First-principles data

Sc-Ag compound ScAg3 in Pmmn, no. 59 by r2SCAN meta-GGA -> phonon-limited resistivity at 300 K 12 μΩ cm
Ca-Sn compound CaSn in Cmcm, no. 63 by r2SCAN meta-GGA -> phonon-limited resistivity at 300 K 39 μΩ cm
barium gold zinc germanide BaAuZn2Ge in I4mm, no. 107 by r2SCAN meta-GGA -> phonon-limited resistivity at 300 K 23 μΩ cm
Fe-Al compound Fe4Al3 in I4/mmm, no. 139 by DFT (PBEsol) -> phonon-limited resistivity at 300 K 53 μΩ cm
HfPdAs in P-62m by PBEsol + spin-orbit coupling -> phonon-limited resistivity at 300 K 97 μΩ cm
Ta-Ir-Ga compound TaIrGa in P-62m, no. 189 by r2SCAN meta-GGA -> phonon-limited resistivity at 300 K 66 μΩ cm
tantalum boride Ta3B4 in Immm, no. 71 by PBEsol + spin-orbit coupling -> phonon-limited resistivity at 300 K 11 μΩ cm
LaRh2B2C in I4/mmm, no. 139 by r2SCAN meta-GGA -> phonon-limited resistivity at 300 K 16 μΩ cm
zirconium sulfide Zr2S in Pnnm, no. 58 by DFT (PBEsol) -> phonon-limited resistivity at 300 K 120 μΩ cm
C15 LaNi2 in Fd-3m, no. 227 by r2SCAN meta-GGA -> phonon-limited resistivity at 300 K 33 μΩ cm
gadolinium rhodium boride GdRh3B2 in P6/mmm, no. 191 by DFT (PBEsol) -> phonon-limited resistivity at 300 K 33 μΩ cm
Y-Ag-Al compound Y3Ag2Al9 in Immm, no. 71 by r2SCAN meta-GGA -> phonon-limited resistivity at 300 K 31 μΩ cm
Mo-Al compound MoAl12 in Im-3, no. 204 by r2SCAN meta-GGA -> phonon-limited resistivity at 300 K 23 μΩ cm
Sc2SbSe in Pmmn, no. 59 by r2SCAN meta-GGA -> phonon-limited resistivity at 300 K 25 μΩ cm
Pd5B2 in C2/c by r2SCAN meta-GGA -> phonon-limited resistivity at 300 K 19 μΩ cm; vs measured: resistivity 26 μΩ cm (293 K)
molybdenum hemicarbide in Pnnm, no. 58 by r2SCAN meta-GGA -> phonon-limited resistivity at 300 K 22 μΩ cm; vs measured: Mo2C (phase not stated): resistivity 70.9 μΩ cm (printed as conductivity)
half-Heusler MgPtSb by r2SCAN meta-GGA -> phonon-limited resistivity at 300 K 12 μΩ cm
L12 Pt3Zn in Pm-3m, no. 221 by PBEsol + spin-orbit coupling -> phonon-limited resistivity at 300 K 25 μΩ cm
HfAuGa in P-6m2 by r2SCAN meta-GGA -> phonon-limited resistivity at 300 K 53 μΩ cm
Hf3Se2 in I4/mmm by PBEsol + spin-orbit coupling -> phonon-limited resistivity at 300 K 30 μΩ cm
Fe-Al compound FeAl6 in Cmcm, no. 63 by r2SCAN meta-GGA -> phonon-limited resistivity at 300 K 41 μΩ cm
CaAg8Zn4 in I4/mmm by r2SCAN meta-GGA -> phonon-limited resistivity at 300 K 8 μΩ cm
Dy-Pd-In compound Dy2Pd2In in P4/mbm, no. 127 by r2SCAN meta-GGA -> phonon-limited resistivity at 300 K 34 μΩ cm
Ce-Rh compound CeRh3 in Pm-3m, no. 221 by r2SCAN meta-GGA -> phonon-limited resistivity at 300 K 13 μΩ cm
Ba3Sc2Cr2As2O5 in I4/mmm, no. 139 by DFT (PBEsol) -> phonon-limited resistivity at 300 K 280 μΩ cm
manganese gold nitride Mn3AuN in Pm-3m, no. 221 by DFT (PBEsol) -> phonon-limited resistivity at 300 K 31 μΩ cm
Sr2PdPt2 in Immm by r2SCAN meta-GGA -> phonon-limited resistivity at 300 K 23 μΩ cm
rock salt neptunium phosphide by DFT (PBEsol) -> phonon-limited resistivity at 300 K 24 μΩ cm
yttrium ruthenium germanide YRu2Ge2 in I4/mmm, no. 139 by r2SCAN meta-GGA -> phonon-limited resistivity at 300 K 20 μΩ cm
Ba-Mg-In compound Ba3Mg3In8 in Immm, no. 71 by r2SCAN meta-GGA -> phonon-limited resistivity at 300 K 39 μΩ cm
erbium nickel germanide ErNi2Ge2 in I4/mmm, no. 139 by r2SCAN meta-GGA -> phonon-limited resistivity at 300 K 23 μΩ cm
niobium cobalt silicide Nb4Co4Si7 in I4/mmm, no. 139 by r2SCAN meta-GGA -> phonon-limited resistivity at 300 K 65 μΩ cm